First-principles data

With RPBE ΔSCF on r2SCAN+rVV10 geometries, we obtain for a surface Ru atom (bonded to O and 9 Ru, and to C of the adsorbate; 1.1 Å below the adsorbate-free surface's top heavy atom) beside the adsorbed product of the step Pt(MeCp)Me3 → C9H15Pt* + H* (Pt(MeCp)Me3 dissociates at a C-H bond of the ring's methyl) on Ru(0001) slab with an ordered (2×2) overlayer of O adatoms in threefold hcp positions (¼ monolayer) (coverage 0.99 × 10¹⁴ cm⁻²) (remark: its lab check passed, but had no case like this; the product may have lower forms) a Ru 3d5/2 core-electron binding energy (CEBE) from E_F on a scale anchored to one measured line of 280.11 eV and a Ru 3d5/2 BE shift from the substrate signal of 0.11 eV.
Calculations on the process HfF(NH₃)(g) + e⁻ → Hf(NH₃)(g) + F⁺(g) + 2e⁻ with B2GP-PLYP-D3(BJ)//ωB97X-D3(BJ) (remark: not checked against measurements) yield a thermochemical threshold at 0 K of 24.60 eV.
Calculations on zinc blende GaN with Ca on 12.5% of the cation sites and Hf on 12.5% of the cation sites (stress-free, one quasi-random Ga36Ca6Hf6N48 cell) with DFT-r2SCAN (remark: not checked against measurements) yield a unit-cell parameter a of 4.646 angstrom.
Calculations on a single Cu adatom on the Al-terminated C2/m CuAl(111̄) surface (outermost atoms shifted to the lowest minimum found at (1×1) periodicity, cell choice β = 125°) with DFT-PBEsol (remark: the same calculation in r2SCAN missed its lab check on pure metals' adatoms; its lowest form is Cu on Al's site plus Al adatom; a lower form of the defect may exist; this form of the face wouldn't be stable in equilibrium; the path runs obliquely to this direction) yield a migration energy barrier in the [11̄0] direction of 0.68 eV, an activation energy Q for [11̄0] diffusion, formation plus migration, at exact stoichiometry and 300 °C of 1.16 eV, a hopping barrier along [11̄0] measured from the deepest metastable state on the hop path of 0.49 eV, an E_m (⊥ [11̄0]) of 0.68 eV, an activation energy for diffusion perpendicular to [11̄0] (formation + migration), stoichiometric crystal at 300 °C of 1.16 eV and an energy barrier for migration transverse to [11̄0] from the lowest metastable minimum on the path of 0.49 eV.
Calculations on an In atom (bonded to 5 O; 2.88 Å from the defect) at interstitial H (charge +1; as a hydroxyl; nearest metals Zn at 2.4 Å, In at 2.7 Å, In at 2.9 Å, In at 2.9 Å and In at 2.9 Å) in amorphous 5:1:3 indium-gallium-zinc oxide with LAK on r2SCAN geometries (remark: such values missed their lab check, which had only other elements; a learned potential made the glass; includes a lasting rearrangement of the glass) yield a ¹¹⁵In quadrupole coupling C_Q (eQV_zz/h) of -290 MHz.
With r2SCAN+rVV10, we obtain for AlMe3 adsorbed on hydroxylated α-Al2O3(0001), with 15.3 bridging OH per nm² (coverage 0.73 per nm², intact) an adsorbate charge state from Bader charge analysis (net charge, electron gain negative) of 0.05 e and a vacuum-level change caused by the adsorbate of 0.74 eV.
Calculations on an As-on-Ge substitution in ordered GeSe₀.₇₅S₀.₂₅ (P1̄) (chemically ordered alloy, 2i lattice site, coordination shell of 1 S and 2 Se with mean radius 2.53 Å) with r2SCAN+rVV10 with HSE06 band edges (remark: this method missed its lab check) yield a highest stable charge q of 1 e and a lowest value of q among the stable charge states of -1 e.
With r2SCAN+rVV10, we obtain for an Y-on-Mo substitution in 2H-MoTe₂ (P6₃/mmc) a QTAIM charge of the Y atom with the defect in the 0 charge state of 1.63 e, a QTAIM charge of the Y atom with the defect in the -1 charge state of 1.61 e, a QTAIM charge of the Y atom with the defect in the -2 charge state of 1.59 e and a QTAIM charge of the Y atom with the defect in the -3 charge state of 1.57 e.
With ωB97M-V//ωB97X-D3(BJ), we obtain for gaseous Ru(O2CH) (name: (formato)ruthenium) an energy change of the cation on relaxation from the neutral geometry of -0.47 eV.
With r2SCAN-D4//ωB97X-D3(BJ), we obtain for the gas-phase dissociation Ga(OMe)2 → Ga(OMe) + OCH3 (remark: not checked against measurements) a bond dissociation energy at 0 K of 1.55 eV.
With r2SCAN+rVV10, we obtain for antipolar orthorhombic (Pbca) HfO2 with Ce on 6.25% of the cation sites (clamped to the polar phase's (111) plane at -2% biaxial strain, in its own lowest orientation, one quasi-random Hf30Ce2O64 cell) (remark: not checked against measurements) a shortest cell edge in the pseudocubic setting of 4.994 angstrom, a length of the middle pseudocubic axis of 5.037 angstrom and a longest pseudocubic lattice parameter of 5.200 angstrom.
Calculations on Si(nPr)(OMe)3 adsorbed on amorphous SiO2 with 4.1 F per nm² (molecularly adsorbed at 0.69 per nm²) with r2SCAN+rVV10 (remark: one small patch, and a learned potential made the glass; the surface is metastable, as it has a lower form) yield a minimum non-bonding separation of adsorbate O from surface Si of 3.17 angstrom and a largest Δd(Si-O) on adsorption of 0.012 angstrom.
Calculations on a Hf atom (bonded to 8 O at 2.09 to 2.38 Å; 3.0 Å into the amorphous HfO2 from the electrode's outer plane) in a stack of amorphous HfO₂ film with W(110) top and bottom electrodes and 6.2 × 10¹⁴ cm⁻² of extra oxygen with DFT-r2SCAN (remark: one small model of the interface; the stack has a lower, rebuilt form) yield a net atomic charge of Hf from Bader analysis of the ground state of 2.71 e and a number of extra electrons on the core-ionised atom in bands within approximately 1 eV of the Fermi level of 0.54.
Calculations on dissociative electron capture by gaseous CH₂FI to give CHFI + H⁻ with B2GP-PLYP-D3(BJ)//ωB97X-D3(BJ) (remark: not checked against measurements) yield a thermochemical threshold at 0 K of 3.61 eV.
With DFT-PBEsol, we obtain for LaPdSb2 (P4/nmm) (r2SCAN structure) (remark: without dispersion, so weakly bound layers or chains may lie too far apart) a ρ₀λ product along a (constant mean free path approximation) of 13.2 ×10⁻¹⁶ Ω m², a c-axis ρ₀λ figure of merit in the constant-mean-free-path approximation of 49.6 ×10⁻¹⁶ Ω m² and a ρ_0λ from the directionally averaged conductivity in the constant-mean-free-path approximation of 17.5 ×10⁻¹⁶ Ω m².
With LC-ωPBE-D3(BJ)/SMD//B3LYP-D4, we obtain for the aqueous oxidation of the Si-Si bond of Si(SiH3)2(OH)-SiH3 (a cluster model of silicon) by Cl2 (3 further explicit waters, etchant at 1 mol/L, one-step oxidation) (remark: this method missed its lab check) a G(reactant complex) − G(separated reactants) at 25 °C of 15.2 kJ mol⁻¹, a Gibbs energy of the transition state relative to the separated reactants (2 Si-Cl bonds form, Si-Si breaks and Cl-Cl breaks, 25 °C) of 84.3 kJ/mol and a ΔG_PC relative to isolated reactants (T = 25 °C) of -390.0 kJ mol⁻¹.
With r2SCAN+rVV10, we obtain for an F atom (in C4F6; bonded to C; F-C 1.37 Å; one of 3 alike) of reacted hexafluorobutadiene (inserted into a surface Ge-Si bond) on Si₀.₅Ge₀.₅(100)-(2×1):H with one H per dimer atom (coverage 0.82 × 10¹⁴ cm⁻²) (remark: one random arrangement of the alloy; other products may be lower) a Δz above the uppermost heavy atom of the adsorbate-free surface of 2.4 angstrom.
With harmonic transition-state theory on optB88-vdW//rev-vdW-DF2, we obtain for surface decomposition of SiClI₂* to SiClI* + I* on the Si termination of TiSi₂(111) in the C54 phase (remark: the same calculation in rev-vdW-DF2 missed its lab check on barriers) a log10(k_f/s⁻¹) at 200 °C of 11.4, a log10(k_f/s⁻¹) at 300 °C of 11.6, a log10(k_f/s⁻¹) at 400 °C of 11.7 and a log10(k_rev/s⁻¹) at 300 °C, per site at unit coverages of 10.1.
With rev-vdW-DF2, we obtain for a bilayer of PtSSe (S-Pt-Se from the bottom) on H-MoTe2 in AbA CaB stacking (site order bottom to top, uppercase = anion, coherently strained layers) (remark: not checked against measurements; sensitive to the choice of valence shells) an energy with respect to AbA BcA stacking of 23.95 meV per unit cell and an interlayer distance between facing atomic planes of 3.080 angstrom.
With DFT-HSE06, we obtain for a Be-on-Zn substitution in ZnInGaO₄ (R3m) (ordered approximant, zero net defect charge) a minimum beryllium–oxygen separation r_min of 1.73 angstrom, a k_stretch(Be–O) for the nearest O of 1.2 eV/Å², a Be–O distance (2nd to 4th nearest O atoms) of 1.75 angstrom, a Be–O stretching force constant for the 2nd to 4th nearest O atoms of 0.5 eV/Å², a distance between Be and its 5th closest O neighbour of 2.75 angstrom and a bond-stretching force constant k between Be and its 5th closest O atom of -0.9 eV/Å².
With rev-vdW-DF2, we obtain for atomic oxygen incorporated interstitially in tetragonal WSi₂ just below its Si-terminated (112) facet (most favorable subsurface site in the top 2.15 Å for the most weakly adsorbed atom at a coverage of 4.8 O atoms per nm² (4 per supercell), the rest left on the surface) a largest atomic displacement in the host lattice caused by all the cell's oxygen atoms together of 0.77 angstrom and a host-lattice strain energy per cell due to all O atoms of 1.73 eV.
With PBE0-D3(BJ)//ωB97X-D3(BJ), we obtain for the gas-phase DEA channel P(SiH₃)₂ + e⁻ → P(SiH₃) + SiH₃⁻ (remark: not checked against measurements) a thermochemical threshold at 0 K of 1.58 eV.
Calculations on N adatom on Ir(111) precovered with 9.7 O atoms per nm² (1.03 nm² of surface per periodic cell) with rev-vdW-DF2 (remark: the layer rearranges into a higher form than its reference, and a lower one may exist; the search may have missed a lower arrangement of the layer) yield a nearest surface Ir distance from adsorbate N of 1.98 angstrom.
With HSE06 on r2SCAN geometries, we obtain for an In atom (neighbours O at 2.13, 2.13, 2.20, 2.21, 2.21 and 2.38 Å; nearest metal Zn at 2.94 Å; 4.74 Å from the defect) at an O vacancy (charge +1; the missing O was bonded to 1 Ga and 2 Zn; nearest metals Ga at 1.8 Å, Zn at 2.0 Å, Zn at 2.4 Å, Zn at 3.5 Å and Zn at 3.7 Å) in amorphous 1:1:2 indium-gallium-zinc oxide (remark: a learned potential made the glass; this form is never the stable one in HSE06) a site-projected s spin magnetisation (PAW sphere) of 0.003 electrons, a p spin population ρ_p inside the atom's PAW sphere of 0.003 electrons and a spin-up minus spin-down d occupation in the atom's PAW sphere of 0.001 electrons.